[PBE0-D3(BJ)/SMD//B3LYP-D4] the aqueous cleavage of the Si-O bond of Si(OH)3-OAl(OH)3⁻ (a cluster model of a silicate of Al) by water, 3 further explicit waters, in pure water, associative path (remark: this method missed its lab check; the metal has fewer neighbors than in many solids, so may react far more easily than its film; the metal may hold too few waters; forms with a further bridge, which can be much lower, were left out): Gibbs energy barrier at 25 °C (largest rise from the reactants or any minimum reached first) = 109.7 kJ/mol, log10 of the Eyring rate per bond in s⁻¹ (25 °C, in pure water) = -6.4
[ωB97M-V//PBE0-D3(BJ)] the gas-phase reaction InMeF2 → InF2 + Me (remark: not checked against measurements): bond dissociation enthalpy at 298 K = 270.8 kJ/mol, Gibbs energy of reaction at 298 K and 1 bar = 225 kJ/mol, Gibbs energy of reaction at 500 K and 1 bar = 192 kJ/mol, Gibbs energy of reaction at 700 K and 1 bar = 160 kJ/mol
[optB88-vdW//r2SCAN+rVV10] bare TiN(100), reaction SiMe3Cl → SiMe3* + Cl* (SiMe3Cl = chlorotrimethylsilane), 1.16 nm² cell (remark: not checked against measurements): reaction energy (from the separated reactants to the adsorbed products) = -0.88 eV
[r2SCAN+rVV10] isolated HfO2(011) slab of 5 cation layers cleaved from the bulk polar orthorhombic Pmn21 phase, indexed on a 3.4 × 5.1 × 3.8 Å cell, in-plane lattice relaxed, with areas as cut, bare, faces named by its polarization as cut (remark: not checked against measurements; the film left that phase as it relaxed, and what it became depends on the search): spacing between cation layers 1 and 2 (counted from the polarization's positive face) = 3.167 Å, spacing between cation layers 2 and 3 (counted from the polarization's positive face) = 3.158 Å, spacing between cation layers 3 and 4 (counted from the polarization's positive face) = 3.158 Å, spacing between cation layers 4 and 5 (counted from the polarization's positive face) = 3.167 Å
[optB86b-vdW] parallel-stacked bilayer GaS in the AbbA BccB configuration, anion positions in capital letters, lowest atomic plane first (remark: not checked against measurements): valence band maximum relative to the vacuum above = -6.120 eV, conduction band minimum relative to the vacuum above = -4.021 eV
[DFT-r2SCAN] amorphous In-Ga-Zn-O (In:Ga:Zn = 3:1:1), O atom (bonded to 3 In; 2.64 Å from the defect) at an O vacancy holding two H (charge 0; as two H on metals; the missing O was bonded to 3 In; nearest metals In at 2.0 Å, In at 2.2 Å, In at 2.5 Å, Zn at 2.6 Å and In at 3.6 Å) (remark: such values missed their lab check; a learned potential made the glass): quadrupole coupling C_Q of ¹⁷O = 5.15 MHz, field-gradient asymmetry η = 0.33
[transition-state theory on optB88-vdW//r2SCAN+rVV10] amorphous Al2O3 surface bearing 7.2 OH groups per nm², reaction O-H* + HfCp2Cl2 → O-Hf(C5H5)Cl2* + CpH (HfCp2Cl2 = dichlorobis(cyclopentadienyl)hafnium), surface cell area 1.11 nm², p = 10 Pa (remark: r2SCAN+rVV10 missed its lab check on sticking probabilities; one patch of a glass that a learned potential made; the slab has a lower form; with estimated vibrations): log10 of the rate constant of the reaction from the adsorbed state in s⁻¹ (250 °C) = 5.2
[r2SCAN+rVV10 on rescaled r2SCAN geometries] ruthenium monoaluminide (space group Pm-3m, No. 221), one Ar atom captured by the Ru monovacancy, Ar coordinated by 8 Al and 6 Ru, vacancy formation energy included, Ar referenced to Ar gas and removed Ru to elemental Ru (remark: not checked against measurements): solution energy (without zero-point energy) = 7.38 eV, solution energy (with zero-point energy from r2SCAN) = 7.41 eV
[r2SCAN+rVV10] Si(100)-(2×1):F with F–Si–Si–F dimers, Al atom (in CH3AlCl; bonded to C and Cl, and to 2 F of the surface) of reacted AlMe2Cl (split into CH3AlClF (with F from the slab, on F) and CH3 (on Si)), coverage = 0.85/nm2 (remark: other products may be lower): bond length Al-C = 1.92 Å, bond length Al-Cl = 2.14 Å, shortest bond length Al-F (to the surface) = 1.69 Å, longest bond length Al-F (to the surface) = 1.92 Å, height above the adsorbate-free surface's top heavy atom = 0.6 Å
[B2GP-PLYP-D3(BJ)//ωB97X-D3(BJ)] the gas-phase dissociation thiophene → C4H3S (SMILES [c]1ccsc1) + H (remark: not checked against measurements): bond dissociation energy at 0 K = 4.90 eV
[r2SCAN+rVV10] single V atom on freestanding pristine monolayer 1T-PtSe2, transition state for permeation through the layer: distance from the sheet's mid-plane = 1.89 Å, Bader charge of V = 1.16 e, Hirshfeld moment of V = 2.68 μB, net spin moment = 3 μB, shortest V-Se distance = 2.33 Å, shortest V-Pt distance = 2.47 Å
[r2SCAN+rVV10] N-site F substitutional in a freestanding hexagonal BN sheet (remark: such values missed their lab check): transition level above valence band (+2/+1) = -0.60 eV, transition level relative to the vacuum level (+2/+1) = -6.64 eV, transition level above valence band (+1/0) = -0.37 eV, transition level relative to the vacuum level (+1/0) = -6.41 eV, transition level above valence band (0/-1) = 4.84 eV, transition level relative to the vacuum level (0/-1) = -1.20 eV
[DFT-r2SCAN] polar orthorhombic (Pca21) HfO2 with Sr on 3.12% of the cation sites and compensating vacancies on 1.56% of the O sites, (001) film at -3% biaxial strain, one quasi-random Hf31SrO63 cell (remark: not checked against measurements): calculated band gap (counting any defect levels) = 4.33 eV
[PBEsol on r2SCAN+rVV10 geometries] Ruddlesden-Popper Ba3Hf2O7, stress-free, space group I4/mmm, the ideal Ruddlesden-Popper cell's axes a ≤ b (remark: this method missed its lab check): optical permittivity along a = 4.52, optical permittivity along b = 4.52, optical permittivity along c = 4.57
[r2SCAN+rVV10] one Re atom on free-standing monolayer 1H-MoS2 with a vacancy of one Mo and all its six S neighbours (remark: this method missed its lab check; includes a lasting relaxation of the sheet; the empty opening is metastable): energy relative to bulk Re (at the transition state for passing through) = 0.56 eV, energy relative to an adatom on the pristine sheet (at the transition state for passing through) = -5.70 eV
[binary-encounter-Bethe (BEB) theory on Hartree-Fock orbitals with an ωB97M-V threshold] gaseous Nb(O)Me3, name: trimethyloxoniobium (remark: not checked against measurements; Hartree-Fock's electronic state may differ from DFT's): peak total electron-impact ionization cross section = 14.7 Å², electron energy at the peak of the ionization cross section = 76 eV
[DFT-r2SCAN] amorphous Ga2O3, O atom (bonded to 3 Ga; 2.40 Å from the defect) at interstitial H (charge -1; as H on metal; nearest metals Ga at 1.5 Å, Ga at 2.9 Å, Ga at 2.9 Å, Ga at 3.0 Å and Ga at 3.3 Å) (remark: not checked against measurements; a learned potential made the glass; usually not the lowest form at this charge; without the cell's charged background, about 0.2 eV higher per unit of positive charge; with the core hole its sign may differ): initial-state O 1s binding-energy shift (relative to its element's mean in the defect-free film) = -0.53 eV, initial-state O 1s binding-energy shift (relative to the same atom without the defect) = -0.20 eV
[transition-state theory on rev-vdW-DF2//r2SCAN+rVV10] clean Cu(111), reaction [CH3O3S]* + Ru(EtCp)2 → EtCp* + [CH3O3S]Ru(EtCp) (Ru(EtCp)2 = bis(ethylcyclopentadienyl)ruthenium) at a full inhibitor layer of methanesulfonic acid (bound by MeSO3H → CH3SO3* + ½ H2; 5.4 per nm²), surface cell area 1.48 nm², p = 10 Pa (remark: not checked against measurements; a higher saddle may lie on the way; a surface atom is drawn up, over an unknown barrier; an inhibitor lifts off the surface, over an unknown barrier; from a constrained structure, not a true saddle; the reference layer relaxed to a lower form; the true top may be higher; with estimated vibrations): Arrhenius activation energy of the reaction from the adsorbed state (250 °C) = 3.63 eV, log10 of the rate constant of the reaction from the adsorbed state in s⁻¹ (250 °C) = -21.1, log10 of the reaction probability per collision (250 °C) = -34.8
[transition-state theory on r2SCAN+rVV10] otherwise H-passivated 4H-SiC(000-1) surface with bilayer-high steps, reaction N2(g) → N2* (addition to dangling bonds; one N atom bonds to each site) at two neighbouring atoms of a step's edge (bare Si and bare Si), surface supercell of 2.62 nm² (remark: this method missed its lab check on barriers; a spin crossing wasn't calculated; a structure isn't fully relaxed; its electronic state is in doubt): log10 of the rate of crossing the barrier in s⁻¹ (from the gas at 1 Torr, per free site, 1100 °C) = 3.4, log10 of the rate of crossing the barrier in s⁻¹ (from the gas at 1 Torr, per free site, 1350 °C) = 3.5, log10 of the rate of crossing the barrier in s⁻¹ (from the gas at 1 Torr, per free site, 1600 °C) = 3.6
[scalar-relativistic CCSD(T)] two-atom system of uncharged Na and Mn in free space, for the lowest-energy unrestricted determinant found (remark: unlike r2SCAN's): net number of unpaired spins (0.3 Å apart) = 0.00, net number of unpaired spins (2 Å apart) = 6, net number of unpaired spins (2.2 Å apart) = 6, net number of unpaired spins (2.4 Å apart) = 6
[DFT-r2SCAN] Be/Hf co-substituted wurtzite AlN with cation-site fractions of 16.7% Be and 16.7% Hf, zero stress, single Al32Be8Hf8N48 SQS, homogeneous polarization switching via the nonpolar h-BN-like phase (remark: the same calculation in r2SCAN+rVV10 missed its lab check; real films switch at far lower fields): intrinsic coercive field from the path's steepest slope (forward) = 19.2 MV/cm, intrinsic coercive field from the path's steepest slope (backward) = 18.9 MV/cm
[RPBE on rescaled r2SCAN geometries] IrAl (space group Pm-3m, No. 221), one F atom captured by the Al monovacancy, F coordination: 8 Ir + 6 Al (remark: not checked against measurements; the real crystal is probably full of vacancies, unlike this ideal one): binding energy of interstitial F to the vacancy (positive if they attract, without zero-point energy) = 1.83 eV, binding energy of interstitial F to the vacancy (positive if they attract, with zero-point energy from r2SCAN) = 1.87 eV
[ωB97M-V/SMD//B3LYP-D4] aqueous-phase scission of the tungsten–oxygen bond in WO2(OH)-OWO2OH (a molecular model for WO3) by the OH⁻ ion, explicit solvation by 3 extra waters, 1 molar etchant, hydrolytic mechanism (remark: this method missed its lab check; the metal has fewer neighbors than in many solids, so may react far more easily than its film; the metal may hold too few waters; ωB97M-V's barriers on metals are below measured ones; forms with a further bridge, which can be much lower, were left out): gas-phase electronic part of the Gibbs energy barrier at 25 °C = 4.0 kJ/mol, continuum solvation part of the Gibbs energy barrier at 25 °C = 54.0 kJ/mol, zero-point part of the Gibbs energy barrier at 25 °C = -8.3 kJ/mol, thermal enthalpy part of the Gibbs energy barrier at 25 °C = -2.9 kJ/mol, entropic (-TΔS) part of the Gibbs energy barrier at 25 °C = 3.9 kJ/mol
[transition-state theory on HSE06-D3(BJ)//r2SCAN+rVV10] H/Ge(001)-(2×1), H-covered everywhere but the reaction site, reaction Cl* + H* → HCl(g) (recombinative desorption) at the two atoms of one dimer (Ge-Cl and Sn-H), surface supercell of 2.56 nm² (remark: r2SCAN+rVV10 missed its lab check on barriers; the products lie above the transition state): log10 of the rate constant of crossing the barrier in s⁻¹ (300 °C) = -0.7, log10 of the rate constant of crossing the barrier in s⁻¹ (400 °C) = 1.4, log10 of the rate constant of crossing the barrier in s⁻¹ (500 °C) = 2.9